Compound  Space group  Case  Functional  Result
LaLuO2S  P3m1  +1.5% biaxial strain in the (0001) plane, other dimensions held  PBE  frequency of the lowest Γ-point optical mode (negative values denote imaginary frequencies) 45.09 cm-1
SnSi7C8  P3m1  -3% uniaxial strain along [0001]  PBEsol  frequency of the lowest Γ-point optical mode (negative values denote imaginary frequencies) 76.46 cm-1; average high-frequency dielectric constant 7.455; polarization-averaged long-wavelength refractive index 2.730; birefringence n∥ − n⊥ relative to the optic axis 0.046